formula, system, method, remark, result
"substrate-free HfO₂ film with a thickness of 6 cation layers, cut parallel to the (001) plane of the polar Pca21 crystal", "polar axis along c, uptake of 2 HF per face per 26 Å² cell, face polarity as cut", r²SCAN+rVV10, "not checked against measurements; the film left that phase as it relaxed, and what it became depends on the search", spacing between cation layers 1 and 2 (counted from the polarization's positive face) 2.790 Å; spacing between cation layers 2 and 3 (counted from the polarization's positive face) 2.317 Å; spacing between cation layers 3 and 4 (counted from the polarization's positive face) 2.816 Å; spacing between cation layers 4 and 5 (counted from the polarization's positive face) 2.315 Å; spacing between cation layers 5 and 6 (counted from the polarization's positive face) 2.794 Å
the reaction Ru(acac)2(CO)2* + O* → Ru(acac)(CO)2* + CH3C(O)2CHC(CH3)O* on Ru(0001), acac: acetylacetonate, harmonic transition-state theory on rev-vdW-DF2, "this method missed its lab check on barriers; only an estimate, as no saddle converged", "log10 of the forward rate constant in s⁻¹ (200 °C, per site at unit coverages) 3.3; log10 of the forward rate constant in s⁻¹ (300 °C, per site at unit coverages) 5.1; log10 of the forward rate constant in s⁻¹ (400 °C, per site at unit coverages) 6.4; log10 of the backward rate constant in s⁻¹ (300 °C, per site at unit coverages) 1.5"
amorphous indium-zinc oxide (1:1 In:Zn), "O atom (bonded to 3 In and 1 Zn; 2.79 Å from the defect) at an O vacancy (charge 0; the missing O was bonded to 3 In and 1 Zn; nearest metals In at 2.0 Å, In at 2.4 Å, Zn at 2.6 Å, In at 2.8 Å and Zn at 3.4 Å)", r²SCAN, not checked against measurements; a learned potential made the glass; with the core hole its sign may differ, initial-state O 1s binding-energy shift (relative to its element's mean in the defect-free film) 0.74 eV; initial-state O 1s binding-energy shift (relative to the same atom without the defect) -0.09 eV
AlH3(NEtMe2) adsorbed on α-cristobalite SiO2(101) with 4.9 single silanols per nm², "molecular adsorption, coverage 0.61 nm⁻²", RPBE-D3//r²SCAN+rVV10, the same calculation in r2SCAN+rVV10 missed its lab check, adsorption energy (negative if bound) -0.69 eV
"GaN:Sc (41.7 cat%), layered hexagonal structure with the layers fixed flat", "wz (0001) in-plane lattice, ε∥ = 0%, 1 SQS, Ga₂₈Sc₂₀N₄₈", PBEsol, not checked against measurements, energy relative to the wurtzite film 240.2 meV per formula unit
O vacancy near the interface of amorphous HfO₂ on monolayer WSe₂, "2.0 Å deep in the a-HfO₂ layer measured from interface 2, bonded to 3 Hf", r²SCAN+rVV10, one site in one model; one charge is only metastable; a lower structure may be missing; the same calculation in HSE06 missed its lab check, transition level above valence band of monolayer WSe2 (+2/+1) 1.48 eV
the reaction Ti(cyclo[CCHCHCHCH])* → Ti* + cyclo[CCHCHCHCH]* on Al-terminated Al3Ti(110), -, harmonic transition-state theory on RPBE//rev-vdW-DF2, -, "log10 of the forward rate constant in s⁻¹ (200 °C) -7.1; log10 of the forward rate constant in s⁻¹ (300 °C) -3.5; log10 of the forward rate constant in s⁻¹ (400 °C) -1.0; log10 of the backward rate constant in s⁻¹ (300 °C, per site at unit coverages) 12.0"
a-ZrO₂-coated a-Al₂O₃, O atom (bonded to 4 Zr at 2.08 to 2.73 Å; 1.8 Å into the amorphous ZrO2 from the interface) in a stack, HSE06 ΔSCF, atoms' shifts narrowly missed their lab check; one small model of the interface, core-level O 1s binding-energy shift (relative to the mean line inside the amorphous ZrO2) -0.54 eV